At the LDA level, IrCu3 in Pmmm shows a volume of 11.8 Å³/atom.
At the rVV10 level, VSTe in R-3m, #166 shows an elastic constant C13 of 12.16 GPa, an elastic constant C33 of 45.03 GPa, an elastic constant C44 of 10.45 GPa, a largest spin moment on one atom of 1.129 μB and a Poisson's ratio (Hill average) of 0.285.
At the PBEsol level, Cd4SO3 in Cm shows a shear modulus (Hill average) of 9.90 GPa, a Young's modulus (Hill average) of 27.75 GPa, a highest zone-centre vibration of the computed cell of 432.4 cm⁻¹ and an energy of mixing from CdS and CdO in the P63mc structure of 51.78 meV/atom.
At the vdW-DF-cx level, PdCo2Fe in P4mm, #99 shows a density of states within about 0.2 eV of the Fermi level of 0.822 states/eV per atom, a mean Fermi velocity of 3.518 10⁵ m/s, a spin polarisation near the Fermi level of -58.77 % and a largest spin moment on one atom of 2.720 μB.
According to PBEsol, PtCu3Mo4 in Cmm2, #35 (lattice parameters set to Mo4Ir3Pt values) has a density of states within about 0.2 eV of the Fermi level of 0.677 states/eV per atom.
At the optB86b-vdW level, half-Heusler NiLuSb in F-43m, #216 (at 4 GPa) shows a calculated smallest direct gap of 1.247 eV.
At the TASK level, AuBa2O2I in R-3m, #166 shows a calculated band gap of 3.48 eV.
According to r²SCAN+D3(BJ)-ATM, Sb4S5 in P21 has a formation energy of -0.25 eV/atom.